Computed values

Compound  Case  Functional  Remark  Electron-impact ionization rate coefficient (Maxwellian electrons, kT = 2 eV) [m³/s]  Electron-impact ionization rate coefficient (Maxwellian electrons, kT = 3 eV) [m³/s]  Electron-impact ionization rate coefficient (Maxwellian electrons, kT = 5 eV) [m³/s]  Electron-impact ionization rate coefficient (Maxwellian electrons, kT = 10 eV) [m³/s]
gaseous Zn(OH)(hfac)  name: (hexafluoroacetylacetonato)(hydroxo)zinc  binary-encounter-Bethe (BEB) theory on Hartree-Fock orbitals with an ωB97M-V threshold  not checked against measurements  1.3e-16  1.3e-15  1.1e-14  7.6e-14